Calculated properties

With r2SCAN, we obtain for Hf$_{4}$Zn$_{2}$O (C2/m) a net magnetic moment of 0.00 μB/atom. With r2SCAN, we obtain for CsIn5S8 (C2/m) a net magnetic moment of 0.00 μB/atom. Calculations on Sr$_{2}$La$_{2}$MgTi$_{3}$O$_{12}$ (P1) with r2SCAN yield a net magnetic moment of 0.00 μB/atom. With HSE06, we obtain for La$_{3}$GaO$_{6}$ (Cmc2$_{1}$) a net magnetic moment of 0.00 μB/atom. With r2SCAN, we obtain for Sr$_{2}$Si$_{3}$ (Cmcm) a net magnetic moment of 0.00 μB/atom. With HSE06, we obtain for Cs$_{3}$NbO$_{4}$ (Imm2) a net magnetic moment of 0.00 μB/atom. With r2SCAN, we obtain for Y3N2 (R-3m) (remark: the magnetic order is undecided) a net magnetic moment of 0.03 μB/atom. With r2SCAN+U, we obtain for Ba$_{2}$Cu$_{3}$O$_{5}$ (Cmmm) a net magnetic moment of 0.00 μB/atom. Calculations on ZrTiO4 (P21212) with r2SCAN yield a net magnetic moment of 0.00 μB/atom. With r2SCAN+rVV10, we obtain for PbGa2Te2Se2 (Cccm) a net magnetic moment of 0.00 μB/atom. Calculations on Sr$_{2}$CrTaO$_{6}$ (Fm$\bar{3}$m) with r2SCAN yield a net magnetic moment of 0.00 μB/atom. Calculations on cubic spinel CoFe$_{2}$O$_{4}$ with r2SCAN yield a net magnetic moment of 0.97 μB/atom. In experiments on it, the saturation moment per atom is 0.529 μB (spinel, 0 K). With r2SCANh, we obtain for MgBeSn$_{2}$P$_{4}$ (I$\bar{4}$) a net magnetic moment of 0.00 μB/atom. Calculations on CdZn4Se5 (I-4m2) with r2SCAN yield a net magnetic moment of 0.00 μB/atom. With r2SCAN, we obtain for CaGd2Te4 (P2/m) a net magnetic moment of 0.00 μB/atom. Calculations on Zr$_{3}$S (Cmcm) with PBEsol yield a net magnetic moment of 0.00 μB/atom. With r2SCAN, we obtain for ordered ScIn$_{0.5}$Al$_{0.5}$ (P4/mmm) a net magnetic moment of 0.00 μB/atom. Calculations on YNi$_{2}$Si$_{2}$ (I4/mmm) with r2SCAN+rVV10 yield a net magnetic moment of 0.00 μB/atom. Calculations on PdGeF$_{6}$ (R$\bar{3}$) with r2SCAN yield a net magnetic moment of 0.00 μB/atom. Calculations on Er$_{2}$CTe (P6$_{3}$/mmc) with r2SCAN+rVV10 (remark: 4f moments left out) yield a net magnetic moment of 0.00 μB/atom. With r2SCAN, we obtain for TlICl4 (Fddd) a net magnetic moment of 0.00 μB/atom. With r2SCAN, we obtain for NbRh$_{2}$ (Cmmm) a net magnetic moment of 0.00 μB/atom. With r2SCAN, we obtain for LiSmTe$_{2}$ (R$\bar{3}$m) (remark: 4f moments left out) a net magnetic moment of 0.00 μB/atom. With PBEsol, we obtain for ZrMo7 (P4/mmm) a net magnetic moment of 0.00 μB/atom. With r2SCAN, we obtain for YZr$_{3}$N$_{4}$ (R$\bar{3}$m) a net magnetic moment of 0.00 μB/atom. With r2SCAN, we obtain for Ni$_{2}$ZrAl (Fm$\bar{3}$m) a net magnetic moment of 0.00 μB/atom. Calculations on Hg$_{3}$SeS$_{2}$ (Imm2) with r2SCAN yield a net magnetic moment of 0.00 μB/atom. With HSE06, we obtain for Ge3P4 (P-43m) a net magnetic moment of 0.00 μB/atom. With r2SCAN, we obtain for CuBe$_{2}$ (Fddd) a net magnetic moment of 0.00 μB/atom. With r2SCAN, we obtain for Ca$_{2}$LaSi$_{4}$ (Immm) a net magnetic moment of 0.00 μB/atom. With r2SCAN, we obtain for Sr$_{3}$MoO$_{6}$ (Cmc2$_{1}$) a net magnetic moment of 0.00 μB/atom. Calculations on Sr$_{2}$Pb$_{2}$CuFeO$_{6}$ (Pnc2) with r2SCAN+U yield a net magnetic moment of 0.00 μB/atom.